First-principles data

## vacuum-separated ZrO2 (111) slab containing 3 cation planes and constructed from the nonpolar orthorhombic structure (space group Pbcn), indexed on a 5.0 × 5.6 × 5.2 Å cell, bare
r2SCAN+rVV10 results
remark: not checked against measurements; the Pbcn crystal isn't quite a minimum; it may have no barrier to the lower form; only metastable
mean cation Bader charge in cation layer 1 (counted from the face with the higher vacuum level): 2.63 e
mean cation Bader charge in cation layer 2 (counted from the face with the higher vacuum level): 2.68 e
mean cation Bader charge in cation layer 3 (counted from the face with the higher vacuum level): 2.62 e

## vacuum-separated Hf0.5Zr0.5O2 (111) slab containing 8 cation planes and constructed from the nonpolar orthorhombic structure (space group Pbcn), indexed on a 4.9 × 5.7 × 5.2 Å cell, Hf and Zr in alternate planes, bare
r2SCAN+rVV10 results
remark: not checked against measurements; it may have no barrier to the lower form; only metastable
mean cation Bader charge in cation layer 1 (counted from the face with the higher vacuum level): 2.62 e
mean cation Bader charge in cation layer 2 (counted from the face with the higher vacuum level): 2.68 e
mean cation Bader charge in cation layer 3 (counted from the face with the higher vacuum level): 2.68 e
mean cation Bader charge in cation layer 4 (counted from the face with the higher vacuum level): 2.68 e
mean cation Bader charge in cation layer 5 (counted from the face with the higher vacuum level): 2.68 e
mean cation Bader charge in cation layer 6 (counted from the face with the higher vacuum level): 2.68 e

## freestanding HfO2 membrane with (112) faces and 8 cation layers, derived from the tetragonal P42/nmc polymorph, indexed on a 3.6 × 3.6 × 5.2 Å cell, with 1 NH3 taken up on each face per 36 Å² cell
r2SCAN+rVV10 results
remark: not checked against measurements; it may have no barrier to the lower form; sensitive to the arrangement of H; only metastable
mean cation Bader charge in cation layer 1 (counted from the face with the higher vacuum level): 2.61 e
mean cation Bader charge in cation layer 2 (counted from the face with the higher vacuum level): 2.64 e
mean cation Bader charge in cation layer 3 (counted from the face with the higher vacuum level): 2.68 e
mean cation Bader charge in cation layer 4 (counted from the face with the higher vacuum level): 2.66 e
mean cation Bader charge in cation layer 5 (counted from the face with the higher vacuum level): 2.67 e
mean cation Bader charge in cation layer 6 (counted from the face with the higher vacuum level): 2.68 e

## free-standing wurtzite (P6_3mc) AlN(0001) slab with 6 cation layers, 2×2 cell, with 1 × (OH⁻ added on the positive face and H⁺ added on the negative face) per 33 Å² cell
r2SCAN+rVV10 results
remark: not checked against measurements; it may have no barrier to the lower form; only metastable
mean cation Bader charge in cation layer 1 (counted from the polarization's positive face): 2.38 e
mean cation Bader charge in cation layer 2 (counted from the polarization's positive face): 2.43 e
mean cation Bader charge in cation layer 3 (counted from the polarization's positive face): 2.42 e
mean cation Bader charge in cation layer 4 (counted from the polarization's positive face): 2.42 e
mean cation Bader charge in cation layer 5 (counted from the polarization's positive face): 2.43 e
mean cation Bader charge in cation layer 6 (counted from the polarization's positive face): 2.42 e